DFT results

Within r²SCAN, the (010) surface of RhPtGe2 (Pmn21) (16.6 Å film) is found to have a surface energy per unit area of 2.0 J/m2.
Within PBEsol+D3(BJ), the (001) surface of SrSnF6 (Fm-3m) (4.4 Å film) is found to have a surface energy per unit area of 0.4 J/m2.